Computed values

When K2LiTaSe2S2 (Fmm2) is calculated with DFT (r2SCAN), the electronic permittivity by r2SCAN is 4.38.